We ran DFT (r2SCAN) on VCr₂Co₅ (I4/mmm, #139) and found that its ρ × λ (worst axis) is 73.7 ×10⁻¹⁶ Ω m².
When LaCuGa2Al4 (P4/mmm) is calculated with DFT (r2SCAN), the ρ × λ (worst axis) is 29.6 ×10⁻¹⁶ Ω m².
We ran DFT (r2SCAN) on Sc₄MgRh₂Ga (R3̄m, #166) and found that its ρ × λ (worst axis) is 21.0 ×10⁻¹⁶ Ω m².
We ran DFT (r2SCAN) on BaIr2Ga2 (I4/mmm) and found that its ρ × λ (worst axis) is 43.8 ×10⁻¹⁶ Ω m².
We ran DFT (r2SCAN) on Hf₆RhSb₂ (P6̄2m, #189) and found that its ρ × λ (worst axis) is 58.2 ×10⁻¹⁶ Ω m².
When ScCoGa₅ (P4/mmm, #123) is calculated with DFT (r2SCAN), the ρ × λ (worst axis) is 24.1 ×10⁻¹⁶ Ω m².
When Y₂V₄Si₃C₃ (C2/c, #15) is calculated with DFT (r2SCAN), the ρ × λ (worst axis) is 37.4 ×10⁻¹⁶ Ω m² and the degree of transport spin polarisation is -6 %.
When SmNiSi3 (Cmmm) is calculated with DFT (r2SCAN), the ρ × λ (worst axis) is 48.2 ×10⁻¹⁶ Ω m².
We ran DFT (r2SCAN) on BaPtGeSi₂ (I4mm, #107) and found that its ρ × λ (worst axis) is 25.4 ×10⁻¹⁶ Ω m².
When Ti₃V₃Ir₂ (R32, #155) is calculated with DFT (r2SCAN), the ρ × λ (worst axis) is 20.4 ×10⁻¹⁶ Ω m².
We ran DFT (r2SCAN) on YAgIn₆ (Cmmm, #65) and found that its ρ × λ (worst axis) is 15.5 ×10⁻¹⁶ Ω m².
We ran DFT (r2SCAN) on shandite Rh3Sn2S2 (R-3m) and found that its ρ × λ (worst axis) is 30.3 ×10⁻¹⁶ Ω m² and its degree of transport spin polarisation is 21 %.
We ran DFT (r2SCAN) on BiSc₆O₁₂ (R3̄, #148) and found that its ρ × λ (worst axis) is 91.3 ×10⁻¹⁶ Ω m² and its degree of transport spin polarisation is -98 %.
When ScHf5Co6 (Cmmm) is calculated with DFT (r2SCAN), the ρ × λ (worst axis) is 18.9 ×10⁻¹⁶ Ω m² and the degree of transport spin polarisation is 65 %.
When BaCaMg2Rh (P4/mmm) is calculated with DFT (r2SCAN), the ρ × λ (worst axis) is 21.8 ×10⁻¹⁶ Ω m².
We ran DFT (r2SCAN) on Sr₂Au₂Ge₃ (Cmcm, #63) and found that its ρ × λ (worst axis) is 46.3 ×10⁻¹⁶ Ω m².